Within DD-PBE0 on HSE06 geometries, the Sc–H complex (Sc_Hf–H_i) in monoclinic HfO2 in #14 (charge +1, spin 1/2, about C1 symmetry, nucleus: Hf with 7 O at 2.02 to 2.26 Å, 2.15 Å from the atom with the most spin) is found to have a Voronoi spin population of the atom of -0.013 electrons.